Task: estimate the DFT-PBE result for α-quartz SiO2 (P3221) (-0.5% biaxial strain in the (0001) plane).
Answer: E_strain 0.185 meV per atom and average in-plane stress (tensile positive) -0.470 GPa

Q: What does DFT-PBE give for MgGePBi (R3m) (under uniaxial strain of -0.8% in the [1-100] direction) (remark: doubtful: the k-mesh, or the interpolation on it, may be too coarse)?
A: The σ_uniaxial (tensile > 0) is -0.663 GPa.